First-principles data

crystal & symmetry & case & theory & remark & formation energy [eV] \\
\hline
SnSi4C5 & R3m & neutral C-on-Si antisite (site 4 of 4), 30-atom cell, from the pure elements & r2SCAN & doubtful: it includes the strain energy of another functional's geometry & 4.4 \\